Simulation summary

Al(iPr-amd)I2 adsorbed on Al/Cu-terminated θ-CuAl2(101) (iPr-amd: N,N'-diisopropylacetamidinate) was studied in rev-vdW-DF2 (remark: some starts fell apart, so it may be short-lived), where its shortest bond from adsorbate Al to surface Cu equals 2.37 Å, its shortest bond from adsorbate Al to surface Al equals 3.12 Å, its shortest bond from adsorbate N to surface Al equals 1.96 Å, its shortest bond from adsorbate I to surface Al equals 2.85 Å, its longest C-C bond length within the adsorbate equals 1.54 Å and its Al-N bond length within the adsorbate equals 1.94 Å.
AlH(Me-amd) adsorbed on Al/Cu-terminated η2-CuAl(001) (axes b < c < a) (Me-amd: N,N'-dimethylacetamidinate) was studied in rev-vdW-DF2, where its shortest bond from adsorbate Al to surface Cu equals 2.41 Å, its shortest bond from adsorbate Al to surface Al equals 2.88 Å, its shortest bond from adsorbate N to surface Al equals 1.98 Å, its shortest bond from adsorbate C to surface Al equals 2.08 Å, its Al-N bond length within the adsorbate equals 1.96 Å and its longest C-N bond length within the adsorbate equals 1.55 Å.